Calculated properties

Bi(SiH₃)₃(g) dissociating to Bi(SiH₃)₂(g) and SiH₃(g) by PBE0-D3(BJ)//ωB97X-D3(BJ) (remark: not checked against measurements) → BDE(0 K) 2.29 eV
As(OH) → As + OH (gas phase) by B2GP-PLYP-D3(BJ)//ωB97X-D3(BJ) (remark: not checked against measurements) → BDE(0 K) 3.20 eV
gas-phase dissociation MoO2Cl(OiPr) → MoO2(OiPr) + Cl by PBE0-D3(BJ)//ωB97X-D3(BJ) (remark: not checked against measurements) → BDE(0 K) 4.30 eV
gas-phase dissociation AlMe2F → AlMe2 + F by r2SCAN-D4//ωB97X-D3(BJ) (remark: not checked against measurements) → BDE(0 K) 6.79 eV
Cu(CO) → Cu + CO (gas phase) by CCSD(T)//ωB97X-D3(BJ) (remark: not checked against measurements) → BDE(0 K) 0.43 eV
BH(AsH₃) + H channel of gas-phase BH₂(AsH₃) dissociation by CCSD(T)//ωB97X-D3(BJ) (remark: not checked against measurements; a ground state's spin is unsure; a species has a lower, rearranged form; the neutral has a lower form) → BDE(0 K) 4.25 eV
MoFCl + F channel of gas-phase MoF₂Cl dissociation by r2SCAN-D4//ωB97X-D3(BJ) (remark: not checked against measurements) → BDE(0 K) 5.39 eV
Mg(OAc)₂(g) dissociating to Mg(OAc)(g) and OAc(g) by r2SCAN-D4//ωB97X-D3(BJ) (remark: not checked against measurements) → BDE(0 K) 5.17 eV
the gas-phase dissociation GeOF2 → GeF2 + O by B2GP-PLYP-D3(BJ)//ωB97X-D3(BJ) (remark: not checked against measurements) → BDE(0 K) 2.94 eV
GaCl₃(C₂H₄)(g) dissociating to GaCl₃(g) and C₂H₄(g) by PBE0-D3(BJ)//ωB97X-D3(BJ) (remark: not checked against measurements) → BDE(0 K) 0.48 eV
SiClI + Br channel of gas-phase SiClBrI dissociation by CCSD(T)//ωB97X-D3(BJ) (remark: not checked against measurements) → BDE(0 K) 2.14 eV
the gas-phase dissociation SiF3(NEt2) → SiF3 + NEt2 by PBE0-D3(BJ)//ωB97X-D3(BJ) (remark: not checked against measurements) → BDE(0 K) 4.29 eV
gas-phase dissociation MnMe → Mn + CH3 by ωB97M-V//ωB97X-D3(BJ) (remark: not checked against measurements; a ground state's spin is unsure) → BDE(0 K) 1.18 eV
gas-phase dissociation Li(Me-amd) → Li + Me-amd, Me-amd: N,N'-dimethylacetamidinato by r2SCAN-D4//ωB97X-D3(BJ) (remark: not checked against measurements) → BDE(0 K) 3.53 eV
the gas-phase dissociation RuF2(CO)4 → RuF2(CO)3 + CO by B2GP-PLYP-D3(BJ)//ωB97X-D3(BJ) (remark: not checked against measurements) → BDE(0 K) 1.03 eV
SI₂ + O channel of gas-phase SOI₂ dissociation by CCSD(T)//ωB97X-D3(BJ) (remark: not checked against measurements) → BDE(0 K) 3.77 eV
gas-phase dissociation SiMe3Et → SiMe2Et + CH3 by B2GP-PLYP-D3(BJ)//ωB97X-D3(BJ) (remark: not checked against measurements) → BDE(0 K) 3.85 eV
P(SiH₃)₂(g) dissociating to P(SiH₃)(g) and SiH₃(g) by r2SCAN-D4//ωB97X-D3(BJ) (remark: not checked against measurements) → BDE(0 K) 2.82 eV
the gas-phase dissociation GaF3(NCMe) → GaF3 + MeCN, NCMe: acetonitrile by PBE0-D3(BJ)//ωB97X-D3(BJ) (remark: not checked against measurements) → BDE(0 K) 1.17 eV
gas-phase dissociation Zr(tBu)Cl3 → ZrCl3 + tBu by PBE0-D3(BJ)//ωB97X-D3(BJ) (remark: not checked against measurements) → BDE(0 K) 2.53 eV
Si(SiCl₃)Cl₂ + H channel of gas-phase Si₂HCl₅ dissociation, parent molecule: pentachlorodisilane by CCSD(T)//ωB97X-D3(BJ) (remark: not checked against measurements) → BDE(0 K) 3.77 eV
the gas-phase dissociation Hf(NH2)(NMe2)3 → Hf(NMe2)3 + NH2 by B2GP-PLYP-D3(BJ)//ωB97X-D3(BJ) (remark: not checked against measurements) → BDE(0 K) 4.63 eV
the gas-phase dissociation Co(CO)(NO)(NCMe) → Co(CO)(NO) + MeCN, NCMe: acetonitrile by B2GP-PLYP-D3(BJ)//ωB97X-D3(BJ) (remark: not checked against measurements) → BDE(0 K) 1.21 eV
CF + O channel of gas-phase FCO dissociation by B2GP-PLYP-D3(BJ)//ωB97X-D3(BJ) (remark: not checked against measurements) → BDE(0 K) 6.86 eV